{"formula": "Lu2Ni2Te", "sg": "P-6m2, #187", "xc": "PET-OMat-S (machine-learned potential)", "remark": "without LO-TO splitting", "highest zone-center phonon frequency [cm-1]": 265}